Simulation summary

Compound & Space group & Case & Theory & Remark & Result \\
\hline
Ag3TeS3F & R3m & - & DFT (LDA) & - & calculated energy gap 0.69 eV \\
CoCaSb2 & P4/nmm & at 2 GPa & DFT-PBEsol & - & volumetric strain -3.343 % \\
C6H4Br2O2Se & Pc & - & r²SCAN+D3(BJ)-ATM & doubtful & conduction-band effective mass 1.02 mₑ \\
MgSc5Cu3Ni3 & Imm2 & - & DFT-r2SCAN & - & a 4.486 Å; b-axis lattice constant 13.48 Å; lattice parameter c 6.354 Å; theoretical density 5.322 g/cm³; mean nearest-neighbour distance 2.701 Å \\
AlIn5As2P4 & P1 & - & TPSSh & - & calculated smallest valence-to-conduction band gap at the same k-point 1.426 eV \\
GaV3O8 & Cm & spins ferromagnetic & DFT-PBEsol & - & formation energy from the elements -2.33 eV/atom \\
Bi2InAu2 & P63/mmc & - & DFT-PBEsol & - & formation energy from the elements -0.06 eV/atom \\
RuW & Pm-3m & - & DFT-HSE06 & - & total magnetic moment per atom 0.74 μB per atom \\
Ag3NbSeTe3 & R3m & - & DFT-PBEsol & - & elastic stiffness constant C13 18.53 GPa; elastic stiffness constant C33 39.69 GPa; elastic stiffness constant C44 15.55 GPa; polycrystalline Poisson's ratio ν (Hill average) 0.285; aggregate compressional wave velocity V_P 2.615 km s⁻¹; speed of sound (shear waves, polycrystal) 1.435 km s⁻¹ \\
GaHf2C & R3m & - & r²SCAN+SOC & - & V/N 16.2 Å3/atom \\
Cu3Li & Pm-3m & on the lattice of AuCu3 & OFR2 & doubtful & avg. Fermi velocity v_F 7.743 10⁵ m/s \\
Ga2B3NP4 & R3m & - & BLYP & - & electronic density of states near the Fermi level (within about 0.2 eV) 0.050 states/eV per atom \\
W2V3C2N3 & R3m & - & SevenNet-l3i5 (machine-learned potential) & - & V/N 9.5 Å3/atom \\
ZnSc2Sb4 & P-4m2 & - & SCAN & doubtful: it includes the strain energy of another functional's geometry & formation energy from the elements -0.54 eV/atom \\
Pd2Y2O5 & P42/m & on the lattice of Y2Co2O5 & PBEsol+DMFT & - & largest long-lived d-shell local moment in the paramagnetic state 0.000 Bohr magnetons; largest instantaneous d-shell magnetic moment 0.872 Bohr magnetons \\
SrCuO2 & Cmcm & +2.25% shear strain between [001] and [100] & DFT-HSE06 & - & electronic density of states near the Fermi level (within about 0.2 eV) 0.107 states/eV per atom \\
Zr3Sr4O10 & I4/mmm & +2% uniaxial strain along [110] & DFT-PBEsol & - & calculated smallest valence-to-conduction band gap at the same k-point 3.321 eV \\
Pb2BaTe3 & P-3m1 & - & N12-SX & - & calculated energy gap 1.83 eV \\
Fe3N2 & I4/mmm & spins alternating (100) planes & DFT-HSE06 & - & calculated energy gap 0.00 eV \\
Mo2VZrN4 & P-1 & - & DFT-PBEsol & - & Debye characteristic temperature from elastic data 747.8 K \\
Ni4AuFe2 & Imm2 & - & PBEsol+DMFT & - & calculated energy gap 0.00 eV \\
ZnPt4Cr & P4/mmm & - & DFT-r2SCAN & not the ground state; doubtful: it includes the strain energy of another functional's geometry & formation energy from the elements -0.32 eV/atom \\
SiGe3N4O2 & P1 & +1.5% biaxial strain in the (001) plane & HLE17 & - & calculated energy gap 3.51 eV \\
Zr3Ni4 & I4/mmm & - & DFT-PBEsol & - & electronic density of states near the Fermi level (within about 0.2 eV) 0.825 states/eV per atom \\
MnFe5PtCo & Amm2 & at 2.5 GPa & DFT-PBEsol & - & V/N 11.7 Å3/atom \\
Pb2ZnFeO6 & R3 & - & DFT-HSE06 & - & maximum local spin moment 4.146 Bohr magnetons \\
C4H10N2O2 & Pnma & - & rVV10 & - & calculated smallest valence-to-conduction band gap at the same k-point 4.179 eV \\
Fe7Re6 & R-3m & - & DFT-r2SCAN & doubtful: it includes the strain energy of another functional's geometry & formation energy from the elements 0.14 eV/atom \\
GaAgOS & P21/c & - & DFT-r2SCAN & - & hole effective mass (harmonic mean over directions) 1.035 mₑ; optical transition energy (median) 6.209 eV \\
InGa4Sb2As3 & Imm2 & - & DFT-r2SCAN & doubtful: the gap is so narrow that the bands may be crossed or inverted & calculated smallest valence-to-conduction band gap at the same k-point 0.071 eV \\
FeTi2 & I4/mmm & +1% biaxial strain in the (110) plane & DFT-PBEsol & - & calculated energy gap 0.00 eV \\
Ni8PdAu3 & P-6m2 & - & PET-OMat-S (machine-learned potential) & without LO-TO splitting & ω_max(Γ) 240 cm^-1 \\